Simulation summary

When the P_{N} defect in MgCa3N [Pm-3m] (substitution level 1/7) is calculated with hybrid DFT (HSE06), the DOS near E_F (about ±0.4 eV) is 0.500 states/eV per atom. We ran r²SCAN+D3(BJ) on CaCuZnAl [R3m] (remark: doubtful: it includes the strain energy of another functional's geometry) and found that its ΔH_f is -0.3 eV/atom.